Computed values

When LiZn (space group Pmma) is calculated with DFT-PBEsol (remark: doubtful: the cell and its end members may not have kept one structure), the energy of mixing from Li and Zn in the P63/mmc structure is -152.8 meV/atom.